Simulation summary

PBEsol run on LaAg2O4 (space group C2/c, #15) finished: lattice parameter a = 8.550 angstrom, b lattice parameter = 10.33 angstrom, c-axis lattice parameter = 6.046 angstrom
r²SCAN run on YNiP (space group P63/mmc), Fe substituting for Ni, 1 in 12 finished: lattice parameter a = 3.869 angstrom, c-axis lattice parameter = 15.68 angstrom, ⟨d⟩ from the doped site to its 3 NNs = 2.250 angstrom, relative change in volume per atom = 0.548 %
r²SCAN run on D0a TiCu3 finished: lattice parameter a = 4.276 angstrom, b lattice parameter = 5.391 angstrom, c-axis lattice parameter = 4.390 angstrom, density ρ = 7.829 g/cc, avg. NN distance rNN = 2.520 angstrom, mean separation ⟨d⟩ between titanium and its 12 closest neighbors = 2.623 angstrom
r²SCAN run on BaCaCdPAs (space group Cmc2_1, #36) finished: lattice parameter a = 4.401 angstrom, b lattice parameter = 17.51 angstrom, c-axis lattice parameter = 7.191 angstrom, density ρ = 4.743 g/cc, avg. NN distance rNN = 2.833 angstrom, mean separation ⟨d⟩ between calcium and its 9 closest neighbors = 3.189 angstrom
r²SCAN run on AgCu7 (space group P2/m), Au substituting for Cu (site 5 of 5), 1 in 28 finished: lattice parameter a = 4.491 angstrom, b lattice parameter = 2.616 angstrom, c-axis lattice parameter = 8.610 angstrom, ⟨d⟩ from the doped site to its 12 NNs = 2.661 angstrom, relative change in volume per atom = 1.728 %
r²SCAN run on Ba2BiNbO6 (space group I4/m), Ti substituting for Nb, 1 in 4 finished: lattice parameter a = 6.001 angstrom, c-axis lattice parameter = 8.600 angstrom, ⟨d⟩ from the doped site to its 6 NNs = 1.987 angstrom, relative change in volume per atom = -1.729 %
r²SCAN run on Ga5AlN6 (space group Pmm2, #25), Ge substitutional on Ga (site 1 of 3), 1/20 substitution finished: lattice parameter a = 3.171 angstrom, b lattice parameter = 9.521 angstrom, c-axis lattice parameter = 4.486 angstrom, ⟨d⟩ from the doped site to its 4 NNs = 1.890 angstrom, relative change in volume per atom = 0.665 %
r²SCAN run on LaInF6 (space group Fm-3m, #225), O substitutional on F, 1/24 substitution finished: lattice parameter a = 8.829 angstrom, ⟨d⟩ from the doped site to its 2 NNs = 2.248 angstrom, relative change in volume per atom = 0.533 %
r²SCAN+D3(BJ) run on HfSnS2Te2 (space group P2/m) finished: lattice parameter a = 6.576 angstrom, b lattice parameter = 3.771 angstrom, c-axis lattice parameter = 6.690 angstrom, density ρ = 6.208 g/cc, avg. NN distance rNN = 2.660 angstrom, conventional unit-cell parameter β = 96.37 deg
r²SCAN run on MgO, Ga substitutional on Mg, 1/16 substitution finished: lattice parameter a = 4.225 angstrom, ⟨d⟩ from the doped site to its 6 NNs = 2.185 angstrom, relative change in volume per atom = 2.163 %
r²SCAN run on Y3Ag3Si2Ge (space group P-62m, #189) finished: lattice parameter a = 7.071 angstrom, c-axis lattice parameter = 4.210 angstrom, density ρ = 6.551 g/cc, avg. NN distance rNN = 2.773 angstrom, minimum nearest-neighbour distance = 2.670 angstrom
r²SCAN run on IrCo2Al (space group P4/mmm) finished: lattice parameter a = 2.621 angstrom, c-axis lattice parameter = 6.925 angstrom, density ρ = 11.76 g/cc, avg. NN distance rNN = 2.529 angstrom, minimum nearest-neighbour distance = 2.521 angstrom